Ru₄C₃Si [R3] by PET-OMat-S (machine-learned potential) → formation energy per atom 0.4 eV atom⁻¹
SiSn [Cm] by PBEsol → formation energy per atom 0.1 eV atom⁻¹
Y₃Sc₄N₇ [R-3m], R-3m ordered phase, 43% dissimilar pairs by SCAN (remark: doubtful: it includes the strain energy of another functional's geometry) → formation energy per atom -2.1 eV atom⁻¹
InGaO₃ [R32] by MACE-MPA-0 (machine-learned potential) → formation energy per atom -1.8 eV atom⁻¹
TaVSe₅ [Cmmm] by PBEsol → formation energy per atom -0.2 eV atom⁻¹
Ge₂SSe [Pmn2₁] by PET-MAD-S 1.6 (machine-learned potential) (remark: doubtful: it includes the strain energy of another functional's geometry) → formation energy per atom -0.2 eV atom⁻¹
bismuth arsenate (BiAsO₄) [I4₁/a] by MACE-MPA-0 (machine-learned potential) → formation energy per atom -1.5 eV atom⁻¹ [experiment: BiAsO4 (phase not stated): formation enthalpy -795.21 kJ/mol (298.15 K)]
PbSrTiSnO₆ [P4/mmm] by MACE-MPA-0 (machine-learned potential) → formation energy per atom -2.4 eV atom⁻¹
Cd₅ZnO₆ [Amm2] by MACE-MPA-0 (machine-learned potential) → formation energy per atom -1.2 eV atom⁻¹
luzonite-type InGa₃As₄ by PBEsol (remark: doubtful: it includes the strain energy of another functional's geometry) → formation energy per atom -0.3 eV atom⁻¹
Ge₂Ga₂O₅ [P-3m1] by LDA (remark: doubtful: it includes the strain energy of another functional's geometry) → formation energy per atom -1.4 eV atom⁻¹
defect chalcopyrite HgAl₂Te₄ by r2SCAN → formation energy per atom -0.5 eV atom⁻¹
YSc2Ga3N6 [C2/m] by MS2 (remark: doubtful: it includes the strain energy of another functional's geometry) → formation energy per atom -0.9 eV atom⁻¹
Ir₂GaBi [P-6m2] by r2SCAN (remark: doubtful: it includes the strain energy of another functional's geometry) → formation energy per atom 0.0 eV atom⁻¹
hafnium carbide (HfC) [P6₃/mmc] by PBE → formation energy per atom -0.7 eV atom⁻¹ [experiment: HfC (NaCl-type, Fm-3m): formation enthalpy -208 kJ/mol]
LaPb₂NbO₆ [Amm2] by LDA (remark: doubtful: it includes the strain energy of another functional's geometry) → formation energy per atom -2.5 eV atom⁻¹